Computed values

We ran r2SCAN+rVV10 on the reaction Hf(NMe2)4 → C8H23HfN4* + H* (by C-H scission, on the surface's metal atoms; Hf(NMe2)4 = tetrakis(dimethylamido)hafnium) at a full inhibitor layer of aniline (bound by aniline → C6H6N* + ½ H2; 3.5 per nm²) on W(110)-(2×1)-O (0.5 ML, threefold hollow sites) (A = 1.70 nm² per cell) and found that its Bader charge of the reacting W atom at the transition state is 0.46 e, its Bader charge of the reacting C atom at the transition state is 0.60 e and its Bader charge of the reacting H atom at the transition state is -0.27 e.

When the reaction Ru(dmbd)(CO)3 → Ru(dmbd)(CO)2* + CO* (Ru(dmbd)(CO)3 = tricarbonyl(2,3-dimethylbutadiene)ruthenium) on uncovered WC(0001) terminated by W (A = 0.88 nm² per cell) is calculated with r2SCAN+rVV10 (remark: other bonds change too), the Bader charge of the reacting W atom at the transition state is 1.32 e, the Bader charge of the reacting Ru atom at the transition state is 0.42 e and the Bader charge of the reacting C atom at the transition state is 0.21 e.